First-principles data

## Tl2BaO2 (R-3m)
r2SCAN+rVV10 results
calculated VBM–CBM gap: 1.92 eV

## La5CoGa2 (Pbam)
linear response in r2SCAN results
total EPC strength: 1.04

## YReO4 (Cmcm)
r2SCAN results
volume per atom: 13.1 Å³/atom

## Lu2ZrO5 (C2/c), (31-4) surface
r2SCAN results
surface energy: 1.39 J/m2

## CaSn2Sb2 (R-3m)
r2SCAN+rVV10 results
calculated VBM–CBM gap: 0.00 eV

## ZnIn2SnP4 (I-42m)
r2SCAN results
max. principal κ_L (300 K, BTE, r2SCAN): 38.65 W/m·K

## Bi5CuS8 (C2)
r2SCAN+rVV10 results
net magnetic moment μ: 0.00 Bohr magnetons per atom

## gamma-calcium orthogermanate
evGW0 from r2SCAN results
evGW0 direct band gap: 6.97 eV